Calculated properties

- MnTa2S6 in P-1: r2SCAN+U+rVV10 and HSE06 electronic permittivity 8.28, ionic permittivity 31.8, refractive index 2.88, birefringence 1.168, reflectance below the gap 0.234, electronic polarisability 32.6 Å³ per formula unit
- SrTiF6 (strontium hexafluorotitanate) in R-3, no. 148: r2SCAN meta-GGA electronic permittivity 2.13, ionic permittivity 4.22, refractive index 1.46, birefringence 0.012, reflectance below the gap 0.035, electronic polarisability 8.86 Å³ per formula unit
- RhAg3F6 in C2/m, no. 12: HSE06 hybrid DFT electronic permittivity 3.20, refractive index 1.79, birefringence 0.056, reflectance below the gap 0.080, electronic polarisability 13.9 Å³ per formula unit
- TaLaN3 in Cm, no. 8: r2SCAN meta-GGA electronic permittivity 8.93, ionic permittivity 25.7, refractive index 2.99, birefringence 0.125, reflectance below the gap 0.248, electronic polarisability 11.8 Å³ per formula unit